Calculated properties

Formula & Case & Method & Remark & Result \\
\hline
Cu(Ru) Σ11 (332)/[1-10] symmetric tilt grain boundary, fcc Cu host with Ru at the boundary & one solute per 1.20 nm² of boundary area & PBEsol & only its sign in r2SCAN was checked against measurements & Rice-Wang change in the work of separation per solute atom (negative if embrittling) (solute at its most stable site on either fracture surface) 0.11 eV \\
NiCl$_{2}$(10-14) slab & ligand transfer Cl* + CF3COOH → CF3COO* + HCl, which hands CF3COO to a top Ni atom (originally bonded to 5 Cl), simulation cell with a 1.44 nm² cross-section parallel to the surface & r2SCAN+rVV10 & - & length of the new O-Ni bond in the product 1.96 Å \\
gas-phase dissociation MoCp2H2 → MoCpH2 + Cp & - & PBE0-D3(BJ)//ωB97X-D3(BJ) & not checked against measurements & bond dissociation energy at 0 K 4.88 eV \\
H-terminated Si(100)-(2×1) with one H per dimer atom & reaction Si-H* + SiH2I2 → Si-SiH2I* + HI (ligand exchange on a hydrogen-ended surface), cell cross-section 1.18 nm² parallel to the surface & transition-state theory on rev-vdW-DF2//r2SCAN+rVV10 & not checked against measurements & log10 of the rate constant of crossing the barrier in s⁻¹ (from the adsorbed state, 300 °C) 0.6; log10 of the rate constant of crossing the barrier in s⁻¹ (from the adsorbed state, 400 °C) 2.5 \\
m-HfO$_{2}$(-111) surface with mixed hydroxylation, 2.3 bridging and 2.3 terminal OH per nm² & reaction O-H* + O-Hf(NEtMe)3* → (O)2Hf(NEtMe)2* + HNEtMe (later ligand exchange; following O-H* + Hf(NEtMe)4 → O-Hf(NEtMe)3* + HNEtMe; the grafted Hf is bonded to two O of the surface), cell cross-section 1.31 nm² parallel to the surface & ωB97M-V//r2SCAN+rVV10 & not checked against measurements & reaction energy (to the separated products) 1.75 eV; reaction energy (to the separated products, at the best site found) 1.07 eV; reaction energy (to the adsorbed products, before desorption) 0.73 eV; desorption energy of the gaseous product 1.02 eV \\
rutile-type OsO$_{2}$ & r2SCAN-relaxed structure & r2SCAN + Boltzmann transport with a constant mean free path & not checked against measurements & transverse orbital magnetoresistance Δρ/ρ (averaged over three axes, with field times mean free path at 100 T nm) 1.2 %; transverse orbital magnetoresistance Δρ/ρ (averaged over three axes, with field times mean free path at 1000 T nm) 32 %; longitudinal orbital magnetoresistance Δρ/ρ (averaged over three axes, with field times mean free path at 100 T nm) 1.0 %; longitudinal orbital magnetoresistance Δρ/ρ (averaged over three axes, with field times mean free path at 1000 T nm) 16 % \\
interstitial hydrogen in amorphous indium gallium zinc oxide (In:Ga:Zn = 1:2:1) & 171-atom supercell, sample 4, E$_{F}$ at the CBM, referenced to ½H$_{2}$ & r²SCAN & a learned potential made the glass; not checked against measurements; includes a lasting rearrangement of the glass & formation energy at the most stable site (charge -1, as a hydroxyl beside two trapped electrons) 0.51 eV \\
amorphous phase of InGaZnO$_{4}$ (3 K/ps quench) & O atom (bonded to 3 In and 1 Zn; 3.26 Å from the defect) at interstitial H (charge +1; as a hydroxyl; nearest metals In at 2.3 Å, Zn at 2.4 Å, Zn at 2.4 Å, Ga at 2.7 Å and In at 2.8 Å) & r²SCAN & such values missed their lab check; a learned potential made the glass; includes a lasting rearrangement of the glass; the sign means little, as η is near 1 & quadrupole coupling C_Q of ¹⁷O -1.46 MHz; field-gradient asymmetry η 0.91 \\
the product complex of the gas-phase reaction Hf(CH3O)(MeCp)2(CH3) + HOSiH2OSiH2OH → Hf(OSiH2OSiH2OH)(MeCp)2(CH3) + CH3OH & singlet; second reactant: a molecular model of a pair of neighbouring silanols; surface modeled: silica & PW6B95-D3(BJ)//ωB97X-D3(BJ) & not checked against measurements & enthalpy at 298 K relative to the separated reactants -81.5 kJ/mol \\
the gas-phase reaction Al(CH3CH(CH2)CH3)3 → Al(CH3CH(CH2)CH3)2(CH3) + CH3CHCH2 & - & RPBE//PBE0-D3(BJ) & not checked against measurements & reaction enthalpy at 298 K 36.0 kJ/mol \\
gaseous Nb(NtBu)H2 & name: (tert-butylimido)dihydridoniobium & binary-encounter-Bethe (BEB) theory on Hartree-Fock orbitals with an ωB97M-V threshold & not checked against measurements; Hartree-Fock's electronic state may differ from DFT's & total electron-impact ionization cross section at 50 eV 17.7 Å²; total electron-impact ionization cross section at 70 eV 18.6 Å²; total electron-impact ionization cross section at 100 eV 18.0 Å²; total electron-impact ionization cross section at 200 eV 14.2 Å²; total electron-impact ionization cross section at 500 eV 8.27 Å²; total electron-impact ionization cross section at 1000 eV 5.00 Å² \\
a Si dangling bond (backed by three O) near the interface of SiO2 on the polar faces of 4H-SiC & 4.6 Å into the amorphous SiO2 from interface 1, the Si face, (0001), of 4H-SiC against SiO2, total charge 0, reaction: Si-H + NH3 → Si-NH2 + H2 & HSE06 & one path at one site in one model; an end point may not be fully relaxed; the path dips below its start; not checked against measurements & reaction energy (final less initial state) -0.43 eV \\
wurtzite AlN with Sr on 12.5% of the cation sites and Ge on 12.5% of the cation sites & stress-free, one quasi-random Al36Sr6Ge6N48 cell & r2SCAN+rVV10 & - & longitudinal sound speed along c at open circuit 9.11 km/s \\
N on O's site near the interface of amorphous HfO2 on amorphous In3GaZn2O8 & 6.4 Å into the amorphous In3GaZn2O8 from interface 1 & r²SCAN & one site in one model; a metastable level in HSE06; the glass itself may hold the carrier; the same calculation in HSE06 missed its lab check & transition level above valence band of amorphous In3GaZn2O8 (0/-1) 0.92 eV \\
OH-terminated amorphous SiO$_{2}$ (4.1 OH nm⁻²) & C atom (bonded to 3 H and C; C-C 1.52 Å; one of 2 alike) of intact adsorbed Hf(NEtMe)4, adsorbate coverage of 0.69 per nm² & HSE06 ΔSCF on r2SCAN+rVV10 geometries & its lab check passed, but had no case like this; one small patch, and a learned potential made the glass; the surface is metastable, as it has a lower form; at best metastable, as a reacted form is lower & core-level C 1s binding energy (from the vacuum level of the adsorbate-free surface, calibrated to one measured line) 289.83 eV \\
4-layer stack of H-MoTe2 in AbA BcB CaC AbA stacking & stacking listed bottom to top, anions in uppercase & rev-vdW-DF2 & not checked against measurements & lattice constant (fixed at the lone layer's) 3.523 Å; interlayer binding energy (per interface) 22.79 meV/Å²; electrostatic potential step (vacuum above minus below) -175.8 mV; out-of-plane 2D polarization (positive upward) -1.557 pC/m \\
indium zinc oxide (amorphous, 1 In per 1 Zn) & O atom (bonded to 3 In and 1 Zn; 3.86 Å from the defect) at interstitial H (charge -1; as a hydroxyl; nearest metals Zn at 2.5 Å, Zn at 2.5 Å, Zn at 2.6 Å, In at 2.6 Å and In at 2.6 Å) & LAK on r2SCAN geometries & such values missed their lab check; a learned potential made the glass; metals trap two of the electrons, and in HSE06 such forms are almost never as stable as charge +1 & quadrupole coupling C_Q of ¹⁷O 2.26 MHz \\
F_S in free-standing monolayer 1T-HfS$_{2}$ & - & r2SCAN+rVV10 & a shallow level, mostly set by the cell's size; depends on the cell's size; such values missed their lab check & transition level above valence band (+1/0) 1.42 eV; transition level below conduction band (+1/0) 0.20 eV; transition level relative to the vacuum level (+1/0) -5.29 eV \\
wurtzite AlN with Sc on 41.7% of the cation sites & (0001) film at 0% biaxial strain, one quasi-random Al28Sc20N48 cell, uniform polarization reversal through the layered hexagonal structure & r2SCAN+rVV10 & not checked against measurements & switching barrier 169.7 meV per formula unit; energy of the reversed state relative to the start, with the dopants left in place -2.6 meV per formula unit \\
the aqueous cleavage of the Sc-O bond of ScF2(H2O)-OSc(OH)2(H2O) (a cluster model of Sc2O3) by HF & 3 further explicit waters, etchant at 1 mol/L, a path on which the metal first binds the new group & LC-ωPBE-D3(BJ)/SMD//B3LYP-D4 & this method missed its lab check; in ωB97M-V/SMD it lies below a neighboring minimum, so is no barrier from that side; includes the metal's uptake of water; the metal may hold too few waters; forms with a further bridge, which can be much lower, were left out & Gibbs energy of the second transition state relative to the separated reactants (Sc-O breaks, 25 °C) -66.8 kJ/mol \\
homogeneous gas reaction RhCl(CO)$_{2}$ + SiF$_{2}$ → Rh(SiClF$_{2}$)(CO)$_{2}$ (bond insertion) & - & PW6B95-D3(BJ)//ωB97X-D3(BJ) & the same calculation in ωB97M-V missed its lab check on transition metals' reaction enthalpies & reaction enthalpy at 298 K -225.3 kJ/mol \\
F interstitial solute at the Sigma 3 (112) symmetric tilt grain boundary with [1-10] tilt axis in CsCl-type NiAl & one solute per 0.80 nm² of boundary area & r²SCAN & not checked against measurements & segregation energy from an interstitial site in bulk NiAl (negative if bound) (most stable site) -0.85 eV \\
gallium zinc oxide (amorphous, 1 Ga per 1 Zn) & Ga atom (bonded to 5 O; 2.40 Å from the defect) at interstitial H (charge -1; as a hydroxyl; nearest metals Ga at 2.4 Å, Ga at 2.5 Å, Zn at 2.5 Å, Ga at 2.7 Å and Ga at 2.9 Å) & r²SCAN & not checked against measurements; a learned potential made the glass; metals trap two of the electrons, and in HSE06 such forms are almost never as stable as charge +1; includes a lasting rearrangement of the glass; without the cell's charged background, about 0.2 eV higher per unit of positive charge; with the core hole its sign may differ & initial-state Ga 1s binding-energy shift (relative to its element's mean in the defect-free film) -0.01 eV; initial-state Ga 1s binding-energy shift (relative to the same atom without the defect) 0.23 eV \\
ZrO$_{2}$:Gd,Nb (12.5 and 12.5 cat%, respectively) in the monoclinic P21/c phase & fully relaxed Zr$_{24}$Gd$_{4}$Nb$_{4}$O$_{64}$ supercell, one special quasi-random structure & r2SCAN+rVV10 & - & mean static permittivity (at fixed strain) 21.8; lowest principal static permittivity (at fixed strain) 17.1; middle principal static permittivity (at fixed strain) 23.2; highest principal static permittivity (at fixed strain) 25.1 \\